compound	symmetry	case	functional	remark	result
Ru(0001) (clean surface)	-	reaction Ru(chd)(CO)3 → Ru(chd)(CO)2* + CO* (Ru(chd)(CO)3 = tricarbonyl(1,3-cyclohexadiene)ruthenium) at a full inhibitor layer of (dimethylamino)trimethylsilane (bound by SiMe3(NMe2) → SiC5H14N* + ½ H2; 1.9 per nm²), 1.57 nm² of surface per supercell	optB88-vdW//r2SCAN+rVV10	not checked against measurements; the inhibitors move aside, over an unknown barrier	reaction energy (from the separated reactants to the adsorbed products) -2.39 eV
α-cristobalite SiO2(101) with 4.9 single silanols per nm²	-	reaction O-SiH(NMe2)2* + H2O2 → O-Si(NMe2)2(OH)* + H2O (oxidant's insertion; following O-H* + SiH(NMe2)3 → O-SiH(NMe2)2* + HNMe2; the grafted Si is bonded to one O of the surface), 1.63 nm² cell	r2SCAN+rVV10	not checked against measurements	activation barrier (from the adsorbed state) 0.88 eV; transition-state energy (relative to the separated reactants) 0.12 eV; reverse barrier (from the adsorbed products) 5.51 eV
V_O-2H complex in a-InGaZnO with In:Ga:Zn = 1:2:1	-	-	HISS	a learned potential made the glass; not checked against measurements	standard deviation over sites of the lowest single-hop barrier (charge 0, from two H on metals to one H on metal and a hydroxyl) 0.28 eV; standard deviation over sites of the lowest single-hop barrier (charge 0, H moves among the metals) 0.44 eV
formation of neutral [Co(HO₂)(OH)(H₂O)₄] and H⁺ from the [Co(HO₂)(H₂O)₅]⁺ cation in water	-	ligand, in any protonation state: peroxide	r2SCAN-D4/SMD//B3LYP-D4 with 12 explicit outer waters	the same calculation in ωB97M-V/SMD missed its lab check; the method's mean absolute error on like measurements is 2.6 log units	pKa at 25 °C 6.8
initial complex formed between MoO₂I₂ and HCOOH in the gas phase before protolytic cleavage to MoO₂(HCOO)I and HI	-	in the singlet electronic state	PBE0-D3(BJ)//ωB97X-D3(BJ)	not checked against measurements	enthalpy at 298 K relative to the separated reactants -43.0 kJ/mol
the reaction CCN* → C2* + N* on Si-terminated NiSi2(111)	-	-	harmonic transition-state theory on optB88-vdW//rev-vdW-DF2	the same calculation in rev-vdW-DF2 missed its lab check on barriers; the surface itself rearranges; a much lower path may exist	log10 of the forward rate constant in s⁻¹ (200 °C) -7.9; log10 of the forward rate constant in s⁻¹ (300 °C) -4.3; log10 of the forward rate constant in s⁻¹ (400 °C) -1.7; log10 of the backward rate constant in s⁻¹ (300 °C, per site at unit coverages) 5.6
Al(CH₃)₂I* → Al(CH₃)I* + CH₃* on Al-terminated Al₃Ta(110)	-	-	optB88-vdW//rev-vdW-DF2	the same calculation in rev-vdW-DF2 missed its lab check; no saddle was found on the path; the top lies below the separated reactants or products	energy of the proposed path's top above the adsorbed reactant 0.01 eV; energy of the proposed path's top relative to the gas-phase reactant -1.57 eV
gas-phase formation of SiH₂ClN(CH₃)₂ and H₂ from SiH₃N(CH₃)₂ and HCl by protonolysis	-	-	PBE0-D3(BJ)//ωB97X-D3(BJ)	the same calculation in ωB97M-V missed its lab check on activation energies	activation enthalpy at 298 K (from separated reactants, singlet path) 94.8 kJ/mol
monoclinic HfO₂	P2₁/c	Co_Hf, charge -1, spin 2, about C1 symmetry, nucleus: O with 1 Co at 1.92 Å and 2 Hf at 2.04 to 2.12 Å, 1.92 Å from the atom with the most spin	PBEsol on HSE06 geometries	-	isotropic ¹⁷O hyperfine coupling a -17.4 MHz; axial ¹⁷O hyperfine coupling b (A∥ = a + 2b) -3.90 MHz; quadrupole coupling eQVzz/h of ¹⁷O -2.03 MHz; net spin on the atom (in its Voronoi cell) 0.216 electrons
CoSi	P2₁3	freestanding NW (wire axis ∥ [111], D = 0.42 nm), 10 atoms per unit cell, composition Co₅Si₅	PBEsol on rescaled r2SCAN geometries	not checked against measurements; partly reconstructed from the ideal cut	excess energy over the bulk crystal (0 K) 1.764 eV/atom; excess energy per nominal surface area (0 K) 2.82 J/m²
amorphous In-Ga-Zn oxide (In:Ga:Zn = 1:3:2)	-	O atom (neighbours Ga at 1.87 Å (which has 4 O), Ga at 1.87 Å (4 O), Ga at 1.88 Å (4 O)), defect-free, quenched sample 4, 1 eV broadening, energy scale calibrated to ZnO's measured peak	r2SCAN with half a core hole	not checked against measurements; a learned potential made the glass	peak cross-section of the O K-edge absorption (1st of 2 peaks) 1.08 Mb; peak cross-section of the O K-edge absorption (2nd of 2 peaks) 1.51 Mb
β-Si₃N₄(0001) terminated with 6.0 NH₂/nm² and 6.0 NH/nm²	-	etch step (*N)2SiF2 + FNO(g) → (*N)SiF3 + *N(NO) (FNO breaking the Si-N back bond; once the site has reacted with 1 HF; the site also has a dative bond to *NH2), periodic surface cell, 1.50 nm² in area	rev-vdW-DF2//r2SCAN+rVV10	not checked against measurements; other bonds change too	reaction energy (from the separated reactants to the product, at the best site found) -0.63 eV
ZnSe	F-43m	coherent twin boundary on (111), a rotation twin, under 2% tensile biaxial strain in the plane	PBEsol on r2SCAN geometries	-	step in an electron's potential energy across the fault (going towards the cation face) 0.014 eV
low-density a-InGaZnO₄ (ρ = 5.53 g/cm³)	-	O atom (bonded to 2 In and 1 Zn; 3.95 Å from the defect) at an O vacancy holding one H (charge +1; as H on metal; the missing O was bonded to 2 In and 1 Zn; nearest metals In at 2.1 Å, In at 2.1 Å, Zn at 2.7 Å, Zn at 3.6 Å and Zn at 3.6 Å)	HSE06 on r2SCAN geometries	such values missed their lab check; a learned potential made the glass	quadrupole coupling C_Q of ¹⁷O 5.33 MHz
first transition state in the aqueous cleavage of the Si-H bond of SiH3-H by F⁻	-	3 further explicit waters, etchant at 1 mol/L, associative path; at this point: Si-F forms	B3LYP-D4/C-PCM	-	Si-H distance (bond to the leaving group) 1.480 Å; magnitude of the imaginary frequency 76 cm-1; Si-F distance (forming bond) 2.373 Å; angle between the forming bond and the bond to the leaving group 78 degrees
pseudomorphic Fe on bare MgO(100)	-	-	GGA-PBEsol	the same calculation in r2SCAN+rVV10 missed its lab check on wetting	energy per atom to add monolayer 1 from the unstrained bulk metal (negative if it wets) 2.53 eV; energy per atom to add monolayer 2 from the unstrained bulk metal -0.40 eV; energy per atom to add monolayer 3 from the unstrained bulk metal 0.25 eV; change in surface energy from the first monolayer, against the bulk metal 4.60 J/m²; binding energy per atom of the first monolayer against free atoms (positive if bound) 3.13 eV